[r2SCAN+rVV10] Cs3NaNp3S8 [R-3m]: quadrupole coupling size (Na) = 1.09 MHz, highest NQR line (Na) = 0.547 MHz
[r2SCAN+rVV10 shifted to the HSE06 gap] potassium hexachloroniobate(IV) [P4/mnc, #128]: calculated onset above band gap = 0.29 eV, onset of direct absorption at 10 per μm = 1.77 eV, direct absorption at 589 nm = 0.30 per μm, efficiency of an ideal solar cell 0.5 μm thick by direct absorption = 11.6 %
[r2SCAN] AlRhTi2 [F-43m, #216]: site moments (Rh) = -0.12 μB
[r2SCAN] Ru2Sm3Ge2 [Pbcm, #57]: interband ε2 (3 eV) = 13, interband ε2 (5 eV) = 8.2
[r2SCAN+rVV10 shifted to the HSE06 gap] SnRaF4 [P4/nmm, #129]: refractive index at long wavelengths = 1.77, electronic permittivity = 3.14, refractive index at 589 nm = 1.81, birefringence at long wavelengths = 0.071, birefringence at 589 nm = 0.091, Abbe number = 24
[r2SCAN] CuZr2Si2 [C2/m, #12]: bulk modulus = 153 GPa
[r2SCAN] FeTi2B2 [Cmmm, #65]: permittivity at 633 nm (ε1) = 3.1, permittivity at 633 nm (ε2) = 21
[r2SCAN+rVV10 shifted to the HSE06 gap] Sr5Li2Cl12 [C2/m, #12]: refractive index at 589 nm (along b) = 1.68, refractive index at 589 nm (nearly perpendicular to the bc plane) = 1.70, refractive index at 589 nm (at 9° from c) = 1.70
[r2SCAN+rVV10] cesium hexahydroperoxostannate [P-3, #147]: field gradient Vzz (Cs) = 1.06 ×10²¹ V/m², field gradient's asymmetry (Cs) = 0.00, quadrupole coupling size (Cs) = 0.088 MHz, highest NQR line (Cs) = 0.019 MHz, field gradient Vzz (Sn) = -0.68 ×10²¹ V/m², field gradient's asymmetry (Sn) = 0.00
[r2SCAN] AlBaH5 [Pna2_1, #33]: mean electron effective mass = 0.83 m_e
[r2SCAN+U] Ti5Mn3O16 [Cm, #8]: mean Bader charge (Mn) = 2.00 e, mean Bader charge (Ti) = 2.39 e, mean Bader charge (O) = -1.12 e
[r2SCAN] Y2Ni4CuGe3 [P-4m2]: interband ε2 (0.5 eV) = 82, interband ε2 (0.75 eV) = 38, interband ε2 (1 eV) = 27, interband ε2 (1.25 eV) = 21, interband ε2 (1.5 eV) = 19, interband ε2 (2 eV) = 16
[r2SCAN] ZnCoFeV [F-43m, #216]: permittivity at 633 nm (ε1) = 8.1, permittivity at 633 nm (ε2) = 27
[r2SCAN+U] NiP2O7 [P-1, #2]: electron mass (at 4° from a) = 1.5 m_e, electron mass (at 8° from the normal to the ab plane) = 5.8 m_e
[r2SCAN+rVV10] C16H14CuN8 [P2_1/c, #14]: other spins edge below the valence band top = 0.15 eV, other spins edge above the conduction band bottom = 0.76 eV
[r2SCAN+rVV10] ZnCs2S2 [Ibam, #72]: electrons per atom (filled shells, Cs 5p) = 6.0, band centre from the valence band top (filled shells, Cs 5p) = -8.13 eV, electrons per atom (filled shells, Zn 3d) = 10, band centre from the valence band top (filled shells, Zn 3d) = -5.61 eV, electrons per atom (filled shells, S 3p) = 5.3, band centre from the valence band top (filled shells, S 3p) = -1.20 eV